DFT results

r2SCAN meta-GGA gives an O atom (bonded to 3 In and 1 Ga; 2.85 Å from the defect) at interstitial H (charge -1; as a hydroxyl; nearest metals Ga at 2.6 Å, Zn at 2.6 Å, Zn at 2.8 Å, In at 2.9 Å and In at 3.1 Å) in glassy InGaZnO4 (remark: such values missed their lab check; a learned potential made the glass; metals trap two of the electrons, and in HSE06 such forms are almost never as stable as charge +1) a quadrupole coupling C_Q of ¹⁷O of 2.73 MHz and a field-gradient asymmetry η of 0.87. transition-state theory on ωB97M-V//r²SCAN+rVV10 gives the reaction O-H* + HfCp2Me2 → O-Hf(C5H5)2Me* + CH4 (HfCp2Me2 = bis(cyclopentadienyl)dimethylhafnium) on hydroxylated monoclinic ZrO2(-111), with 4.5 bridging OH per nm² (1.33 nm² cell, gas at 10 Pa) (remark: r2SCAN+rVV10 missed its lab check on sticking probabilities; includes a rearrangement of the surface) a log10 of the net rate per site in s⁻¹, ignoring competing reactions (150 °C) of 4.0, a log10 of the net rate per site in s⁻¹, ignoring competing reactions (250 °C) of 3.2, a log10 of the net rate per site in s⁻¹, ignoring competing reactions (350 °C) of 2.4 and a log10 of the net rate per site in s⁻¹, ignoring competing reactions (450 °C) of 1.8. r²SCAN+rVV10 gives SiMe3Cl adsorbed on amorphous Al2O3 with 7.2 F per nm² (coverage 0.90 per nm², intact) (remark: one small patch, and a learned potential made the glass; the surface is metastable, as it has a lower form) a deformation energy of the surface of 0.29 eV, a deformation energy of the adsorbate of 0.12 eV, an interaction energy of the deformed adsorbate and surface of -1.42 eV and a nonlocal dispersion term of the adsorption energy of -0.31 eV. ωB97X-D3(BJ) predicts that gaseous MnMe⁺ (sextet, cation of: methylmanganese) has a zero-point energy of 0.944 eV, a lowest harmonic wavenumber of 524 cm-1 and a highest harmonic wavenumber of 3166 cm-1.